Relaxed structures from a DFT study of Gd on Mg's site in Mg3CdTe4 (P-43m)

They can include metastable forms and reference structures, such as a clean host or a free molecule. Learned potentials proposed many of the starting structures, and made any amorphous part.

A periodic cell (Cd6GdMg17Te24, charge -3), relaxed in HSE06 with forces of up to 0.11 eV/Å left:
48
Lattice="6.4584 -6.4584 6.4584 6.4584 -6.4584 -6.4584 6.4584 12.9167 0" pbc="T T T"
Te 8.382 -5.149 -4.927
Te 11.279 4.719 -4.849
Gd 6.465 -3.231 -3.65
Mg 9.842 6.593 -3.358
Mg 9.578 -0.082 -3.339
Mg 12.866 -3.274 -3.209
Mg 6.459 3.245 -3.225
Mg 12.934 3.241 -3.229
Mg 9.878 -6.463 -3.062
Te 14.59 -1.615 -1.727
Te 11.261 1.582 -1.726
Te 8.143 4.912 -1.743
Te 4.768 1.752 -1.605
Te 14.627 4.737 -1.614
Te 11.517 -4.921 -1.513
Te 4.824 -4.796 -1.511
Te 8.116 -1.636 -1.529
Mg 9.811 -3.333 -0.09
Mg 16.148 -3.228 -0.056
Mg 3.118 -3.099 -0.081
Cd 12.928 -0.005 -0.09
Mg 9.694 3.249 -0.141
Cd 6.472 6.474 -0.093
Cd 6.544 -6.515 -0.027
Cd 6.399 0.074 -0.033
Mg 9.875 -9.81 0.102
Mg 3.044 3.378 0.108
Cd 13.96 -7.475 0.936
Cd 18.342 1.021 0.92
Te 11.003 -7.764 1.546
Te 8.097 1.724 1.546
Te 8.127 -4.824 1.57
Te 14.561 -4.713 1.614
Te 4.816 -1.614 1.571
Te 11.337 -1.65 1.553
Te 14.471 1.629 1.6
Te 11.295 4.763 1.552
Te 4.915 4.856 1.603
Te 8.051 8.127 1.557
Mg 6.475 -3.215 3.074
Mg 9.707 0.02 3.055
Mg 9.686 6.464 3.063
Mg 12.978 3.294 3.256
Mg 9.518 -6.429 3.408
Te 8.137 -1.613 4.562
Te 11.254 8.109 4.561
Te 11.261 1.629 4.735
Te 14.33 4.942 4.948

A periodic cell (Cd6GdMg17Te24, charge -2, net moment 1 μB), relaxed in HSE06 with forces of up to 0.11 eV/Å left:
48
Lattice="6.4584 -6.4584 6.4584 6.4584 -6.4584 -6.4584 6.4584 12.9167 0" pbc="T T T"
Te 8.4 -4.951 -4.906
Te 11.237 4.711 -4.869
Te 8.178 1.677 -4.822
Gd 6.336 -3.221 -3.601
Mg 9.853 6.601 -3.352
Mg 9.71 -0.019 -3.254
Mg 6.52 3.254 -3.257
Mg 12.911 3.261 -3.256
Mg 12.845 -3.295 -3.217
Mg 9.865 -6.398 -3.1
Te 8.126 -8.104 -1.672
Te 14.549 -1.633 -1.722
Te 4.916 1.62 -1.694
Te 11.314 1.618 -1.661
Te 8.16 4.906 -1.73
Te 8.181 -1.681 -1.617
Te 11.561 -4.974 -1.486
Te 4.796 -4.784 -1.472
Mg 9.84 -3.362 -0.099
Mg 16.151 -3.243 -0.103
Mg 3.313 3.224 -0.055
Mg 9.692 3.25 -0.1
Cd 6.483 6.464 -0.078
Cd 6.532 -6.498 0.008
Mg 3.098 -3.075 -0.047
Cd 6.509 -0.025 -0.027
Cd 12.933 -0.029 -0.032
Mg 16.211 3.106 -0.033
Cd 13.604 -7.243 0.706
Cd 18.331 1.027 0.942
Te 10.898 -7.813 1.502
Te 8.112 -4.774 1.585
Te 11.309 -1.671 1.587
Te 4.823 -1.589 1.589
Te 14.481 1.641 1.609
Te 8.106 1.682 1.575
Te 4.876 4.844 1.589
Te 11.293 4.774 1.578
Te 8.044 8.126 1.573
Mg 6.431 -3.214 3.122
Mg 9.71 0.014 3.124
Mg 9.658 6.45 3.082
Mg 12.995 3.318 3.267
Mg 9.48 -6.402 3.402
Te 11.246 8.077 4.593
Te 8.186 -1.704 4.681
Te 11.294 1.622 4.736
Te 14.33 4.978 4.971

A periodic cell (Cd6GdMg17Te24, charge +1), relaxed in DD-RSH-CAM:
48
Lattice="6.4584 -6.4584 6.4584 6.4584 -6.4584 -6.4584 6.4584 12.9167 0" pbc="T T T"
Te 8.165 -4.934 -4.948
Te 11.274 -1.648 -4.827
Te 8.098 1.628 -4.823
Te 11.255 4.804 -4.826
Mg 9.748 0.045 -3.261
Mg 9.613 6.396 -3.267
Mg 9.723 -6.501 -3.219
Gd 6.439 -3.221 -3.233
Mg 6.468 3.22 -3.234
Mg 12.887 3.217 -3.241
Te 11.265 -4.803 -1.674
Te 4.822 1.619 -1.669
Te 14.528 4.823 -1.675
Te 14.559 -1.648 -1.64
Te 11.289 1.644 -1.623
Te 8.084 4.789 -1.628
Te 8.197 -1.534 -1.531
Te 11.162 7.975 -1.533
Cd 12.972 -6.393 -0.09
Mg 16.073 3.189 -0.062
Mg 3.274 3.253 -0.055
Mg 16.137 -3.247 -0.014
Cd 12.923 -0.019 -0.017
Mg 9.683 3.215 -0.001
Cd 6.449 6.444 -0.017
Mg 9.603 9.694 0.048
Mg 9.751 -3.252 0.053
Cd 6.416 0.067 0.065
Cd 12.942 6.371 0.064
Te 11.165 -7.981 1.497
Te 8.068 -4.801 1.619
Te 4.812 -1.66 1.617
Te 14.541 1.631 1.628
Te 11.301 -1.635 1.655
Te 8.108 1.642 1.66
Te 11.251 4.793 1.659
Te 8.056 8.074 1.651
Mg 9.616 -6.414 3.238
Mg 6.439 -3.231 3.221
Mg 9.695 -0.012 3.227
Mg 6.469 3.246 3.22
Mg 12.889 3.194 3.221
Mg 9.664 6.45 3.223
Te 8.092 -1.656 4.798
Te 11.269 1.621 4.822
Te 14.547 4.792 4.786
Te 11.26 8.095 4.798
Cd 12.84 6.374 6.371

A periodic cell (Cd6GdMg17Te24, net moment 1 μB), relaxed in DD-RSH-CAM:
48
Lattice="6.4584 -6.4584 6.4584 6.4584 -6.4584 -6.4584 6.4584 12.9167 0" pbc="T T T"
Cd 5.854 -5.825 -5.817
Te 8.449 -4.902 -4.919
Te 8.152 1.607 -4.845
Te 11.219 4.7 -4.799
Gd 6.316 -3.442 -3.433
Mg 9.658 6.378 -3.251
Mg 9.81 -6.571 -3.193
Mg 9.725 -0.032 -3.245
Mg 12.914 3.186 -3.231
Te 11.322 -4.819 -1.669
Te 8.104 -1.67 -1.666
Te 14.554 -1.653 -1.656
Te 4.867 1.59 -1.732
Te 14.501 4.846 -1.672
Te 11.291 1.598 -1.636
Te 8.065 4.774 -1.636
Te 11.102 7.985 -1.472
Mg 16.161 -3.275 -0.082
Mg 16.095 3.206 -0.083
Mg 3.379 3.268 -0.122
Cd 12.977 -6.418 -0.047
Mg 9.717 -3.259 -0.027
Cd 6.444 -0.005 -0.016
Cd 12.943 -0.008 0.009
Mg 9.695 3.2 -0.03
Cd 6.476 6.475 -0.02
Mg 9.518 9.807 -0.023
Cd 12.91 6.406 0.08
Te 11.122 -7.948 1.504
Te 8.118 -4.83 1.611
Te 4.858 -1.701 1.591
Te 11.297 -1.671 1.608
Te 8.11 1.603 1.608
Te 14.574 1.635 1.642
Te 4.863 4.823 1.613
Te 8.094 8.085 1.639
Te 11.286 4.733 1.652
Mg 6.493 -3.252 3.193
Mg 12.953 -3.26 3.172
Mg 9.712 -0.027 3.192
Mg 6.491 3.218 3.184
Mg 9.687 6.407 3.179
Mg 9.539 -6.501 3.33
Mg 13.014 3.272 3.299
Te 11.224 8.129 4.71
Te 8.114 -1.655 4.797
Te 11.307 1.606 4.764
Te 14.35 4.986 4.973

A periodic cell (Cd6GdMg17Te24, charge -1), relaxed in DD-RSH-CAM with forces of up to 0.15 eV/Å left:
48
Lattice="6.4584 -6.4584 6.4584 6.4584 -6.4584 -6.4584 6.4584 12.9167 0" pbc="T T T"
Te 8.357 -4.894 -4.901
Te 11.281 4.624 -4.867
Te 8.135 1.577 -4.84
Gd 6.219 -3.425 -3.396
Mg 9.861 6.518 -3.389
Mg 9.749 -0.046 -3.266
Mg 6.537 3.219 -3.263
Mg 9.75 -6.522 -3.205
Mg 12.919 3.199 -3.214
Te 11.337 -4.821 -1.683
Te 8.142 -1.667 -1.666
Te 14.565 -1.673 -1.658
Te 4.884 1.626 -1.709
Te 8.175 4.846 -1.736
Te 11.287 1.587 -1.646
Te 14.579 4.774 -1.629
Te 11.136 7.979 -1.352
Cd 12.983 -6.444 -0.069
Mg 16.159 -3.309 -0.057
Mg 9.688 3.217 -0.07
Cd 6.525 6.449 -0.094
Mg 9.723 -3.282 -0.034
Cd 6.467 -0.018 -0.041
Cd 12.918 -0.042 -0.01
Mg 16.219 3.098 0
Mg 3.346 3.226 -0.049
Mg 9.516 9.809 0.012
Cd 12.97 6.336 0.089
Cd 18.326 0.937 0.927
Te 11.108 -7.874 1.514
Te 8.113 -4.818 1.613
Te 11.296 -1.705 1.613
Te 4.845 -1.647 1.597
Te 8.122 1.607 1.587
Te 14.492 1.62 1.627
Te 11.276 4.707 1.644
Te 4.903 4.828 1.583
Te 8.056 8.075 1.631
Mg 9.671 6.407 3.141
Mg 6.453 -3.247 3.174
Mg 9.705 -0.047 3.176
Mg 6.5 3.215 3.172
Mg 9.544 -6.462 3.349
Mg 12.997 3.264 3.308
Te 11.248 8.066 4.632
Te 8.124 -1.685 4.791
Te 11.286 1.579 4.753
Te 14.392 4.951 4.938

A periodic cell (Cd6GdMg17Te24, charge -2, net moment 1 μB), relaxed in DD-RSH-CAM with forces of up to 0.13 eV/Å left:
48
Lattice="6.4584 -6.4584 6.4584 6.4584 -6.4584 -6.4584 6.4584 12.9167 0" pbc="T T T"
Te 8.409 -4.956 -4.908
Te 11.228 4.699 -4.861
Te 8.184 1.685 -4.817
Gd 6.335 -3.217 -3.583
Mg 9.849 6.597 -3.353
Mg 9.717 -0.013 -3.254
Mg 6.519 3.255 -3.258
Mg 12.912 3.26 -3.255
Mg 12.849 -3.295 -3.218
Mg 9.866 -6.403 -3.101
Te 8.129 -8.109 -1.677
Te 14.551 -1.637 -1.725
Te 4.915 1.624 -1.699
Te 11.312 1.624 -1.662
Te 8.161 4.898 -1.731
Te 8.203 -1.672 -1.606
Te 11.559 -4.97 -1.49
Te 11.234 8.124 -1.46
Mg 9.845 -3.364 -0.09
Mg 16.15 -3.244 -0.105
Mg 3.316 3.221 -0.058
Mg 9.693 3.25 -0.099
Cd 6.482 6.464 -0.078
Cd 6.533 -6.502 0.012
Mg 3.093 -3.072 -0.039
Cd 6.508 -0.022 -0.024
Cd 12.933 -0.029 -0.032
Mg 16.212 3.108 -0.033
Cd 13.587 -7.217 0.682
Cd 18.344 1.001 0.919
Te 10.889 -7.807 1.499
Te 8.114 -4.77 1.589
Te 11.308 -1.672 1.592
Te 4.821 -1.594 1.593
Te 14.484 1.646 1.612
Te 8.111 1.687 1.578
Te 4.872 4.839 1.592
Te 11.289 4.769 1.581
Te 8.046 8.127 1.578
Mg 6.432 -3.213 3.122
Mg 9.711 0.015 3.124
Mg 9.655 6.447 3.08
Mg 12.992 3.317 3.267
Mg 9.48 -6.398 3.4
Te 11.236 8.084 4.581
Te 8.194 -1.708 4.675
Te 11.289 1.625 4.732
Te 14.335 4.975 4.965

A periodic cell (Cd6GdMg17Te24, charge -3), relaxed in DD-RSH-CAM with forces of up to 0.12 eV/Å left:
48
Lattice="6.4584 -6.4584 6.4584 6.4584 -6.4584 -6.4584 6.4584 12.9167 0" pbc="T T T"
Te 8.391 -5.155 -4.928
Te 11.27 4.707 -4.841
Gd 6.465 -3.229 -3.633
Mg 9.838 6.589 -3.358
Mg 9.584 -0.077 -3.339
Mg 12.869 -3.274 -3.21
Mg 12.935 3.239 -3.229
Mg 9.881 -6.468 -3.062
Te 14.592 -1.618 -1.729
Te 11.259 1.588 -1.727
Te 8.144 4.905 -1.744
Te 4.767 1.756 -1.608
Te 14.629 4.732 -1.619
Te 11.514 -4.916 -1.518
Te 4.804 -4.805 -1.5
Te 8.137 -1.627 -1.518
Mg 9.816 -3.335 -0.082
Mg 16.148 -3.227 -0.06
Mg 3.113 -3.097 -0.073
Cd 12.928 -0.005 -0.089
Mg 9.694 3.249 -0.139
Cd 6.471 6.473 -0.092
Cd 6.545 -6.518 -0.023
Cd 6.399 0.076 -0.029
Mg 9.875 -9.81 0.101
Mg 3.043 3.377 0.108
Cd 13.948 -7.451 0.912
Cd 18.354 0.996 0.896
Te 10.993 -7.758 1.543
Te 8.102 1.728 1.549
Te 8.129 -4.82 1.574
Te 14.57 -4.702 1.622
Te 11.336 -1.65 1.557
Te 4.814 -1.619 1.574
Te 14.474 1.634 1.605
Te 11.29 4.759 1.556
Te 4.912 4.851 1.606
Te 8.053 8.128 1.562
Mg 6.475 -3.215 3.073
Mg 9.709 0.023 3.054
Mg 9.683 6.461 3.061
Mg 12.916 -3.212 3.232
Mg 12.975 3.294 3.256
Mg 9.516 -6.423 3.408
Te 8.146 -1.618 4.551
Te 11.245 8.115 4.55
Te 11.257 1.631 4.732
Te 14.334 4.939 4.943

A periodic cell (Cd6GdMg17Te24, net moment 1 μB), relaxed in DD-RSH-CAM with forces of up to 0.13 eV/Å left:
48
Lattice="6.4584 -6.4584 6.4584 6.4584 -6.4584 -6.4584 6.4584 12.9167 0" pbc="T T T"
Te 8.177 -4.961 -4.99
Te 11.252 -1.634 -4.844
Te 8.089 1.625 -4.846
Te 11.265 4.813 -4.845
Mg 9.703 -6.488 -3.243
Gd 6.451 -3.232 -3.217
Mg 12.901 -3.18 -3.239
Mg 9.717 0.041 -3.247
Mg 6.468 3.203 -3.24
Mg 12.887 3.235 -3.241
Mg 9.64 6.4 -3.246
Te 11.234 -4.763 -1.699
Te 4.826 1.618 -1.67
Te 14.528 4.823 -1.672
Te 14.55 -1.639 -1.633
Te 11.284 1.653 -1.627
Te 8.077 4.78 -1.628
Te 8.207 -1.492 -1.494
Te 11.152 7.937 -1.499
Cd 12.905 -6.39 -0.108
Mg 3.252 3.231 -0.063
Mg 16.101 3.211 -0.062
Mg 9.721 -3.23 0.048
Mg 16.138 -3.242 -0.008
Cd 12.913 -0.008 -0.011
Mg 9.68 3.216 0.013
Cd 6.452 6.439 -0.012
Mg 9.633 9.671 0.045
Cd 6.443 0.07 0.066
Cd 12.912 6.371 0.065
Te 11.174 -7.972 1.47
Te 8.073 -4.815 1.627
Te 4.819 -1.658 1.628
Te 14.563 1.615 1.617
Te 11.307 -1.633 1.66
Te 8.095 1.675 1.689
Te 11.26 4.764 1.688
Te 8.051 8.072 1.659
Mg 9.648 -6.443 3.213
Mg 6.446 -3.235 3.22
Mg 9.686 -0.008 3.224
Mg 12.912 3.161 3.221
Mg 9.672 6.448 3.224
Te 8.088 -1.641 4.792
Te 11.269 1.614 4.828
Te 14.577 4.747 4.759
Te 11.267 8.084 4.793
Cd 12.905 6.37 6.351

A periodic cell (Cd6GdMg17Te24, atomic moments summing to 0.5 μB), relaxed in r2SCAN+rVV10:
48
Lattice="6.4584 -6.4584 6.4584 6.4584 -6.4584 -6.4584 6.4584 12.9167 0" pbc="T T T"
Cd 12.912 6.454 -6.457
Te 8.049 -4.772 -4.791
Te 11.347 -1.626 -4.804
Te 8.105 1.639 -4.814
Te 11.276 4.83 -4.827
Mg 9.848 0.118 -3.282
Mg 9.614 6.406 -3.262
Mg 9.693 -6.368 -3.181
Mg 6.503 3.246 -3.196
Mg 12.916 3.259 -3.219
Gd 6.329 -2.987 -2.995
Te 8.084 -8.046 -1.651
Te 4.766 1.733 -1.659
Te 11.289 -11.273 -1.621
Te 11.333 -4.749 -1.646
Te 1.655 -1.618 -1.614
Te 14.546 -1.633 -1.629
Te 8.464 -1.539 -1.554
Te 11.322 1.721 -1.577
Te 8.131 4.79 -1.587
Te 11.149 7.955 -1.51
Cd 5.85 -0.677 -0.671
Cd 12.987 -6.399 -0.094
Mg 16.146 -3.22 -0.01
Cd 12.896 -0.008 -0.013
Mg 16.087 3.211 -0.048
Cd 6.468 6.451 -0.027
Mg 9.831 -3.258 0.13
Mg 3.207 -3.199 0.093
Mg 9.597 3.125 0.13
Mg 3.245 3.28 0.065
Cd 12.908 6.37 0.079
Te 11.166 -7.943 1.481
Te 7.899 1.433 1.465
Te 8.04 -4.786 1.612
Te 14.532 1.65 1.638
Te 11.341 -1.584 1.725
Te 11.237 4.778 1.694
Te 8.052 8.086 1.661
Te 4.773 -1.635 1.76
Mg 9.612 0.107 3.147
Mg 6.593 3.168 3.136
Mg 9.644 -6.375 3.243
Mg 6.479 -3.196 3.276
Mg 12.91 3.23 3.276
Mg 9.675 6.473 3.254
Te 8.151 -1.623 4.826
Te 11.259 1.626 4.822
